Task: estimate the r2SCAN result for interstitial Pt in 3C-SiC (F-43m).
Answer: nearest-neighbour Pt–C distance, charge state +2 1.86 Å, nearest-neighbour Pt–C distance, charge state +1 1.97 Å and nearest-neighbour Pt–C distance, charge state 0 2.00 Å